{"formula": "protolytic cleavage of a ligand from RhF6 by CH3CH(CH3)OH yielding Rh(CH3CH(CH3)O)F5 and HF in the gas phase", "xc": "transition-state theory with Eckart tunneling on ωB97M-V//ωB97X-D3(BJ)", "remark": "this method missed its lab check on rates; in ωB97M-V at 300 °C it's limited by collisions, so only an upper bound; needs a change of spin, so may be far slower; overstated, as the saddle lies below the reactants", "log10(k∞/k_coll) at 100 °C, quartet path": 0.0, "log10(k∞/k_coll) at 200 °C, quartet path": 0.0, "log10(k∞/k_coll) at 300 °C, quartet path": 0.0, "log10(k∞/k_coll) at 400 °C, quartet path": 0.0}